Calculated properties

According to rev-vdW-DF2 on r²SCAN+rVV10 geometries, the reaction Si-CH3 + HBr → Si-Br + CH4 of one molecule with one Si-CH3 bond in porous organosilicate glass (SiCOH) with a CH3:Si ratio of 2:3 (Si₂₇C₁₈O₄₅H₅₄ model) (1.84 Å bond selected for a low-energy activated complex, first shell of 3 O and 1 C for the attacked Si, 3 H and 1 Si for the leaving C, Si–C–neighbor angles 111°, 111°, 111°) (remark: the same calculation in r2SCAN+rVV10 missed its lab check on reaction energies; the glass is a bond-switching model) has a net reaction energy (zero at infinitely separated molecule and glass, byproduct evolved as free gas, exothermic negative) of -0.97 eV.
At the ωB97X-D3(BJ) level, the encounter complex in the gas-phase protolytic reaction of Rh(OH)₂Cl with H₂O yielding Rh(OH)₃ and HCl (multiplicity: singlet) shows a H–Cl distance (bond formed in the reaction) of 2.66 Å and a H–Cl Mayer BO (bond made in the reaction) of 0.03.
According to LAK on r²SCAN geometries, an O atom (bonded to 4 Zn at 1.94 to 2.00 Å) in amorphous In-Zn-O with In:Zn = 1:5 (quenched, defect-free, sample ID 6) (remark: such values missed their lab check; a learned potential made the glass) has an electric quadrupole coupling constant C_Q of the O-17 nucleus of 1.42 MHz.
According to r²SCAN, an extra Ga atom in amorphous ZrO2 (charge +1, Fermi level at mid-gap, mean over cells' lowest sites) (remark: not checked against measurements; a learned potential made the glass) has a dissolution energy relative to bulk Ga of 0.31 eV and a solution energy relative to a free Ga atom of -2.53 eV.
According to r²SCAN-D4/SMD//B3LYP-D4, the aqueous oxidation of the Si-Ge bond of SiH2(GeH3)-GeH3 (a cluster model of SiGe) by H2O2 (1 further explicit water, etchant at 1 mol/L, one-step oxidation) (remark: this method missed its lab check; ωB97M-V's barriers for Ge and SiGe are far above those from measured etch rates) has a free energy of activation ΔG_act (25 °C, max. rise from reactants or any prior minimum) of 133.6 kJ mol⁻¹ and a log10 of the per-bond transition state theory rate in s⁻¹ at 25 °C in 1 M etchant of -10.6.
At the HSE06 on r²SCAN geometries level, an O atom (bonded to 2 In, 1 Ga and 1 Zn; 3.49 Å from the defect) at an O vacancy holding one H (charge -1; as H on metal; the missing O was bonded to 2 In, 1 Ga and 1 Zn; nearest metals In at 1.7 Å, Ga at 1.8 Å, Zn at 2.3 Å, In at 2.5 Å and Zn at 3.8 Å) in amorphous InGaZnO_x (In/Ga/Zn molar ratio 4/1/1) (remark: such values missed their lab check; a learned potential made the glass; metals trap two of the electrons, and in HSE06 such forms are almost never as stable as charge +1) shows an electric quadrupole coupling constant C_Q of the O-17 nucleus of 2.13 MHz.
At the HSE06-D3(BJ)//r²SCAN+rVV10 level, the reaction AlMe3 → AlMe2* + Me* (dissociative adsorption) on bare siloxane-terminated α-quartz SiO₂(0001) (cell area 1.44 nm²) (remark: r2SCAN+rVV10 missed its lab check on barriers; may be largely strain) shows a transition-state energy above the adsorbed reactants of 2.16 eV, an E(TS) − E(separated reactants) of 1.54 eV and an overall barrier height, max(E_j − E_i) over all states i and later states j of 2.16 eV.
At the r²SCAN molecular dynamics level, the recoil ejection of O from the surface of adsorbate-free monoclinic ZrO₂(001) surface after reconstruction (O atom 1.62 Å below the topmost atom, with 3 O-Zr bonds to the surface, 12.44 eV recoil along the outward surface normal, 1.07 nm² cell, 0 K, single trajectory) shows an upward displacement of the O atom at 4.45 fs of 0.54 Å, an upward displacement of the O atom at 9.11 fs of 1.08 Å, an upward displacement of the O atom at 13.29 fs of 1.52 Å, an upward displacement of the O atom at 19.02 fs of 2.05 Å, an upward displacement of the O atom at 25.66 fs of 2.58 Å and an upward displacement of the O atom at 31.9 fs of 3.02 Å.
According to a mean-field microkinetic model on RPBE//rev-vdW-DF2 (worse than guessing on published processes), thermal ALD of Ru on Ru(0001) from Ru(hfac)2(CO)2, then (CH3)3CNH2 (doses: 10 Pa for 2 s then 100 Pa for 10 s, with 5 s purges, hfac: hexafluoroacetylacetonate) (remark: this model missed its lab check; the model has no sink for the precursor's carbon, so any that stays limits growth; no growth of Ru; that may be false, as this functional puts deposition too far uphill) has a net Ru GPC at 100 °C of 0.00 atoms/nm² and a net Ru GPC at 200 °C of 0.00 atoms/nm².
At the LAK on r²SCAN geometries level, a Zn atom (bonded to 4 O at 1.96 to 2.00 Å) in amorphous InGaZnO_x (In/Ga/Zn molar ratio 5/1/6) (quenched, defect-free, sample ID 6) (remark: such values missed their lab check; a learned potential made the glass) shows a ⁶⁷Zn quadrupole coupling C_Q (eQV_zz/h) of 16.2 MHz.
According to HSE06, an arsenic substitutional on cadmium (As(Cd)) in ordered Mg₀.₇₅Cd₀.₂₅Te (#215) (alloy with an ordered atomic arrangement) has a ZPL energy for hole capture by the 0 charge state of 1.61 eV, a Franck–Condon shift for hole capture at charge 0 of 0.91 eV, an avg. phonon energy (h⁺ capture at q = 0) of 17 meV, a lower limit on the Huang–Rhys factor for hole capture by a center of charge 0 of 53.4, a classical activation energy for non-radiative capture of a hole by the defect with charge 0 of 0.14 eV and a PL band maximum ħω_max for radiative capture of a VBM hole in charge state 0 of 0.70 eV.
According to RPBE, diffusion of the W self-interstitial along the (103)[010] symmetric tilt grain boundary in C11b WSi2 (remark: not checked against measurements) has a migration activation energy E_a,m parallel to [010] of 2.22 eV.
At the r²SCAN+rVV10 level, a top Ti atom (originally bonded to 5 O) carrying 3 tfac (the surface has 3 H on its O atoms; tfac = trifluoroacetylacetonate) on pristine anatase TiO₂(101) (1.55 nm² supercell) (remark: a state may be metastable; crowded by its periodic images) shows a Bader charge q of the titanium atom of 2.36 e, an overall QTAIM (Bader) charge of the ligands of -1.84 e, a displacement of the Ti atom toward the vacuum of 2.76 Å, a length of the shortest bond between Ti and a surface atom of 1.77 Å and a number of surface atoms still bonded to the Ti atom of 1.
According to r²SCAN, the hydrogen–carbon complex (Hᵢ–C(O)) in ordered Hf₀.₅Zr₀.₅O₂ (#7) (O site, 2 Hf + 2 Zr neighbours at a mean 2.19 Å, net moment 1 μB at charge 0 and 0 μB at charge -1, metastable form at charge 0) (remark: one charge is never the lowest (negative U); the host also self-traps holes; such barriers missed their lab check, and real ones can be far lower) has a classical activation energy for hole capture at charge -1, from the CC diagram of 0.24 eV and a hole capture barrier from Marcus theory (initial charge state -1) of 0.16 eV.
At the PW6B95-D3(BJ)//ωB97X-D3(BJ) level, the gas-phase Mo(CH₂CHCH₂)₄ + Si₂H₆ ligand-exchange product complex before dissociation into MoH(CH₂CHCH₂)₃ and CH₂CHCH₂SiH₂SiH₃ (multiplicity: singlet) (remark: not checked against measurements) shows an enthalpy relative to the separated reactants at 298 K of -13.9 kJ mol⁻¹.
At the PBEsol + harmonic transition-state theory on rescaled r²SCAN geometries and vibrations level, diffusion of interstitial bromine in Ta (#229) (remark: not checked against measurements; most of the impurity would be trapped at vacancies, so a measured diffusivity would be lower) shows a log10 diffusivity (m²/s, T = 100 °C) of -16.2, a log10 diffusivity (m²/s, T = 400 °C) of -12.1, a log10 diffusivity (m²/s, T = 800 °C) of -10.1, an effective activation energy of diffusivity, −k_B d(ln D)/d(1/T), at 400 °C of 0.68 eV and a log₁₀[D₀/(m² s⁻¹)] at 400 °C of -6.9.